Simulation summary

strontium nickel germanide (Sr₂NiGe₃) (Pmm2, no. 25) was studied in r2SCAN meta-GGA, where its main component V_zz of the EFG tensor at Ni equals -1.11 ×10²¹ V/m², its EFG asymmetry parameter η at the Ni site equals 0.64, its Ni quadrupolar coupling constant C_Q (absolute value) equals 4.37 MHz and its maximum nickel nuclear quadrupole resonance (NQR) frequency equals 2.33 MHz.